{"compound": "Be2AlVO6", "space_group": "P-1", "system": "temperature: 300, grain: 20, mass of: Be, mass: 24.3", "method": "Boltzmann equation in the hybrid HSE06, with Be's mass set to 24.3", "mean lattice thermal conductivity in grains of 20 nm at 300 K by the Boltzmann equation in HSE06, with one element's mass changed [W/(m K)]": 4.56}